Simulation summary

wurtzite ZnO [P63mc], F on O's site next to a vacancy of O, charge +1, Cs symmetry, atom: the defect's F, with 4 Zn as neighbours / r2SCAN / Einstein frequency along the stiffest axis (all other atoms fixed) 266 cm-1 / Einstein wavenumber along the intermediate principal axis (all other atoms fixed) 261 cm-1 / lowest vibrational wavenumber from the single-atom partial Hessian (all other atoms frozen) 200 cm-1
fcc Rh(111)/rocksalt TiC(001)/fcc Rh(111) heterostructure with a TiC thickness of 4 atomic planes, lowest layer named first, shared in-plane supercell holding 15:10:15 surface cells, peak strain 1.4%, angle between close-packed rows across the lower interface 4°, across the upper 4°, metal on the two sides in twinned orientations / r2SCAN (remark: an idealized interface) / net Bader charge per unit area of the lower Rh -1.2 e/nm² / Q_Bader/A of the TiC 2.5 e/nm² / areal Bader charge density of the top Rh -1.2 e/nm²
Si2N2O/Si(001), Si atom (bonded to 2 O at 1.59 to 1.62 Å and 2 N at 1.73 Å; bonded to the added O; 3.5 Å into the amorphous Si2N2O from the interface) at a Si dangling bond (backed by two N and one O) with added OH (charge 0; 3.9 Å into the amorphous Si2N2O from the interface) in a stack / PBEsol ΔSCF on HSE06 geometries (remark: atoms' shifts narrowly missed their lab check; one small model of the interface; the frozen core made Si's shifts 12% too large in test molecules; includes this model's interface dipole) / Si 2p CLS vs. the average BE inside defect-free Si 2.43 eV / initial-state contribution to the Si 2p core-level shift relative to the mean line position inside the defect-free Si 0.73 eV / screening contribution to the Si 2p binding-energy shift with respect to the average inside the silicon without the defect 1.70 eV
amorphous 2:2:1 indium-gallium-zinc oxide, Ga atom (bonded to 4 O at 1.80 to 1.89 Å) (the lower in coupling of 2 such), quenched, defect-free, sample ID 4 / LAK on r2SCAN geometries (remark: such values missed their lab check; a learned potential made the glass) / ⁷¹Ga quadrupolar coupling constant C_Q -17.1 MHz
an O vacancy near the interface of amorphous HfO2 on amorphous In3GaZn2O8, 4.3 Å into the amorphous HfO2 from interface 2, at a site bonded to 3 Hf / HSE06 (remark: one site in one model) / net spin magnetic moment in charge state 0 0.00 μB / shortest Hf···Hf separation across the vacancy, charge state 0 3.35 Å
the aqueous cleavage of the Hf-N bond of Hf(NH2)3-NHHf(NH2)3 (a cluster model of a nitrogen-rich nitride of Hf) by HF with H3O⁺, 3 further explicit waters, etchant at 1 mol/L, its parts already together, a path on which the metal first binds the new group / r2SCAN-D4/SMD//B3LYP-D4 (remark: this method missed its lab check; the change with temperature is unreliable; the metal has fewer neighbors than in many solids, so may react far more easily than its film; the metal may hold too few waters; ωB97M-V's barriers on metals are below measured ones; forms with a further bridge, which can be much lower, were left out) / per-bond log10 TST rate (rate in s⁻¹) for 1 M preassociated etchant at T = 80 °C 7.3
cleavage of free WH2F2⁺ into WHF2 and H with the charge retained on the H fragment / ωB97M-V//ωB97X-D3(BJ) (remark: not checked against measurements; a ground state's spin is unsure) / reaction energy for dissociation at 0 K 8.14 eV
CCCCC* dissociation into CCC* and C2* on the Al/Co-terminated CoAl(110) surface / rev-vdW-DF2 / transition-state C–C bond length for the bond being broken 1.91 Å / ν_imag of the transition state (magnitude, slab frozen) 452 cm-1 / q_Bader(ads) at the TS -2.92 e / ZPE(TS) − ZPE(reactant state) -0.06 eV
CoSi2 [No. 225], unsupported (110) film with a thickness of 0.75 nm, made, 4 atomic layers thick, top surface covered by an ordered hydrogen overlayer at 5 atoms nm⁻², T = 300 K, current ∥ [1-10] / PBEsol on rescaled r2SCAN geometries (remark: not checked against measurements) / Sharvin conductance per width G_Sh/W at a Fermi-level offset of -0.2 eV 6.23 G₀/nm / Sharvin conductance per width G_Sh/W at a Fermi-level offset of -0.1 eV 6.93 G₀/nm / Sharvin conductance per width G_Sh/W at a Fermi-level offset of +0.1 eV 6.09 G₀/nm / Sharvin conductance per width G_Sh/W at a Fermi-level offset of +0.2 eV 4.53 G₀/nm
the gas-phase reaction Hf(NMe2)4 + NH3 → Hf(NH2)(NMe2)3 + HNMe2 / transition-state theory on r2SCAN-D4//PBE0-D3(BJ) (remark: not checked against measurements; the saddle lies below the separated products; the barrier from the reactants' complex may be much higher) / log10 of the rate per molecule in s⁻¹ at a co-reactant partial pressure of 100 Pa and 200 °C 0.6 / log10 of the rate per molecule in s⁻¹ at a co-reactant partial pressure of 100 Pa and 300 °C 0.8 / log10 of the rate per molecule in s⁻¹ at a co-reactant partial pressure of 100 Pa and 400 °C 1.0
F-doped silicon oxide (SiOF) with 7 at.% F (amorphous Si36F8O68 model), reaction Si-O + H2 → Si-H + H-O of one molecule with one Si-O bond, at one 1.62 Å bond picked for a low transition state, with the attacked Si bonded to 1 F and 3 O, and the leaving O to 2 Si at an angle of 122° to the bond, at the transition state / r2SCAN+rVV10 (remark: the glass is a bond-switching model) / Bader charge on Si at the site of attack 3.22 e / Bader charge on the leaving O atom -1.54 e / net atomic charge of the molecule's attacking H from Bader analysis -0.57 e / Bader charge of the transferred hydrogen 0.54 e
the Σ11 (332)[1-10] symmetric tilt grain boundary in rock-salt TaC / r2SCAN + Landauer transport (remark: this method missed its lab check on pure metals' clean boundaries; a lower structure may exist; may not be converged) / RA 1.93 fΩ m² / mean reflection coefficient for electrons 68.6 % / areal Landauer conductance 0.3560 ×10¹⁵ S/m²
polar orthorhombic (Pca21) HfO2 with Y on 6.25% of the cation sites and compensating vacancies on 1.56% of the O sites, biaxially strained (-3%) (001) film, one Hf30Y2O63 special quasi-random supercell, monodomain state, direction 1 the long axis and direction 3 the polar axis, with P measured from fluorite / r2SCAN+rVV10 (remark: not checked against measurements) / elastic modulus C44 97 GPa / elastic modulus C55 101 GPa / elastic modulus C66 148 GPa
a free-standing (001) film of 6 cation layers cut from polar orthorhombic (Pca21) Hf0.5Zr0.5O2, polar axis c, Hf and Zr in alternate planes, with 2 H2O taken up on each face and 1 × (H⁺ taken off on the positive face and H⁺ added on the negative face) per 26 Å² cell / r2SCAN+rVV10 (remark: not checked against measurements) / σ_surf along the 5.04 Å cell vector (tension-positive convention) 0.12 N/m / surface stress perpendicular to the 5.04 Å cell edge (tensile positive) -1.33 N/m / magnitude of the shear component of the surface stress along the 5.04 Å axis 1.00 N/m
the gas-phase dissociative ionization e⁻ + YO → Y⁺ + O + 2 e⁻ / PBE0-D3(BJ)//ωB97X-D3(BJ) (remark: not checked against measurements; a ground state's spin is unsure) / thermochemical threshold at 0 K 13.38 eV
gas-phase dissociative electron attachment e⁻ + SiH3(Me-amd) → SiH3 + Me-amd⁻, Me-amd: N,N'-dimethylacetamidinato / ωB97M-V//ωB97X-D3(BJ) (remark: not checked against measurements) / thermochemical threshold at 0 K 2.27 eV
slab model of the monoclinic HfO2 (111) surface (P21/c, free-standing, 8 cation layers), before adsorption / one-shot HSE06 on r2SCAN+rVV10 orbitals and geometries (remark: not checked against measurements) / surface formation energy (mean of both faces) 1.4 J/m² / energy above the bulk monoclinic (P21/c) polymorph 256.0 meV per cation
polar orthorhombic (Pca21) HfO2 with Ca on 6.25% of the cation sites and compensating vacancies on 3.12% of the O sites, biaxially strained (0%) (001) film, one Hf30Ca2O62 special quasi-random supercell, monodomain state, direction 1 the long axis and direction 3 the polar axis, with P measured from fluorite / LDA (remark: not checked against measurements) / piezoelectric stress coefficient e33 -1.24 C/m² / piezoelectric stress coefficient e31 -0.81 C/m² / piezoelectric stress coefficient e32 -1.33 C/m² / piezoelectric stress coefficient e15 -0.10 C/m² / piezoelectric stress coefficient e24 0.60 C/m²
loss of H⁻ from Mo(O)H2 on gas-phase electron attachment to leave neutral Mo(O)H / B2GP-PLYP-D3(BJ)//ωB97X-D3(BJ) (remark: not checked against measurements) / thermochemical threshold at 0 K 2.41 eV
polar orthorhombic Hf0.5Zr0.5O2 (space group Pca2_1) with 3.12% of the cations replaced by In and 3.12% by Ta, stress-free, one SQS (Hf15Zr15InTaO64), homogeneous switching, polar layers become spacers and spacers become polar / r2SCAN+rVV10 (remark: not checked against measurements) / energy of the polarization-reversed state with respect to the starting state, for a fixed dopant arrangement -0.5 meV per formula unit / spontaneous polarization P_s (half the switched charge along c) 53.6 μC cm⁻²
Ga4Ba [No. 139], r2SCAN-optimized geometry / PBEsol / (ρ₀λ)_a, constant mean free path 15.8 ×10⁻¹⁶ Ω m² / resistivity–mean free path product for transport along c, constant-λ approximation 29.4 ×10⁻¹⁶ Ω m² / resistivity × mean free path (constant MFP, based on direction-averaged conductivity) 18.7 ×10⁻¹⁶ Ω m²
Ta(NMe2)5 adsorbed on chlorinated rutile TiO2(110), with 2.6 terminal Cl and 2.6 bridging Cl per nm², adsorbed without dissociation, 0.87/nm² / r2SCAN+rVV10 (remark: the gap nearly closes, so it's sensitive to the cell and method) / substrate deformation energy E_def,sub 0.47 eV / deformation energy of the adsorbate 0.45 eV / adsorbate-slab interaction energy, excluding deformation energies -2.28 eV / nonlocal dispersion contribution to the adsorption energy -0.91 eV
gas-phase dissociation nBu⁺ (rearranged) → 1-C4H8 + H⁺, parent molecule: butyl radical / ωB97M-V//ωB97X-D3(BJ) (remark: not checked against measurements) / reaction energy for dissociation at 0 K 7.90 eV
the reaction Si(CH3)2(CHCH2)* → Si(CH3)2* + CH2CH* on Cu(111) / rev-vdW-DF2 / stretched C-Si bond length in the TS geometry (bond breaking) 3.66 Å / ν_imag of the transition state (magnitude, slab frozen) 58 cm-1 / q_Bader(ads) at the TS -0.19 e / ZPE(TS) − ZPE(reactant state) -0.08 eV
clean Ge(001) 2×1, reaction BH3(g) → BH2* + H* (dissociative adsorption) at the two atoms of one dimer (bare Ge and bare Ge), A = 2.56 nm² per surface cell / transition-state theory on HSE06-D3(BJ)//r2SCAN+rVV10 (remark: r2SCAN+rVV10 missed its lab check on barriers) / log10[k(300 °C)/s⁻¹], starting from the adsorbed state 12.0 / log10[k(400 °C)/s⁻¹], starting from the adsorbed state 12.2
AlNi [No. 221], off-stoichiometric, +0.2 at.% Al / r2SCAN + transition-state theory with r2SCAN vibrations (remark: this method missed its lab check on diffusion in compounds; a lower path may exist) / -d ln D/d(1/k_BT) at 300 °C, D being the net-transport (not tracer) diffusivity of Al 3.44 eV / log₁₀(D / cm² s⁻¹) for net Al transport at 100 °C (non-tracer) -47.7 / log₁₀(D / cm² s⁻¹) for net Al transport at 300 °C (non-tracer) -31.6 / log₁₀(D / cm² s⁻¹) for net Al transport at 400 °C (non-tracer) -27.1 / D_0 of Al for net transport (not tracer diffusion) 0.04 cm²/s / activation volume ΔV* of the net-transport diffusion coefficient of Al (not the tracer coefficient) 1.35 atomic volumes
In0.5Ga0.5P(001)-(2×2), H-covered, reaction In(CH3)3(g) + H* → In(CH3)2* + CH4(g) (exchange with a surface group; the molecule's C atom bonds to the surface group's H atom, and the rest of the molecule stays on the surface) at a surface P atom, each dimer carrying one hydrogen atom, supercell area 1.28 nm² / rev-vdW-DF2//r2SCAN+rVV10 (remark: not checked against measurements; one random arrangement of the alloy) / adsorption energy before reaction (negative if bound) -0.89 eV / overall reaction energy, from separated reactants to separated products -1.24 eV / product-complex energy relative to the separated reactants (products adsorbed, not yet desorbed) -1.41 eV / desorption energy of the gaseous product 0.17 eV
Pbcn-HfO2 containing 6.25 at.% Ta (cation basis) and 3.12 at.% N (anion basis), fully relaxed, single Hf30Ta2O62N2 SQS / HSE06 on r2SCAN+rVV10 geometries (remark: not checked against measurements) / ΔE relative to the polar Pca2_1 phase -13.8 meV per formula unit
lanthanum-doped wurtzite AlN, 8.33% of cation sites, column-ordered along the c direction, Al44La4N48 supercell, cell relaxed to zero stress, no domain walls / r2SCAN (remark: not checked against measurements) / elastic modulus C11 343 GPa / elastic modulus C12 135 GPa / elastic modulus C13 95 GPa / elastic modulus C33 389 GPa / elastic modulus C44 98 GPa
methylated amorphous SiO2 as a model for SiOCH, with 2.8 Si–CH3 nm⁻² and 1.4 OH nm⁻², reaction O-H* + SiH3(NSi2H6) → O-SiH3* + disilazane, A = 1.45 nm² per cell / r2SCAN+rVV10 (remark: not checked against measurements; one patch of a glass that a learned potential made; the slab may have a lower form) / reaction energy with the products still adsorbed, referenced to the separated reactants -0.95 eV / energy of the separated products relative to the separated reactants -0.57 eV / desorption energy of the gaseous by-product 0.38 eV
gas-phase dissociation SiH2(OMe)2⁺ → SiH2(OMe) + OCH3⁺ (rearranged) / ωB97M-V//ωB97X-D3(BJ) (remark: not checked against measurements) / reaction energy for dissociation at 0 K 2.30 eV
[MoF4(OH)(H2O)]- in aqueous media, oct., spin mult. 3 / B3LYP-D4/C-PCM with no outer waters / highest vibrational wavenumber in the harmonic approximation 3799 cm-1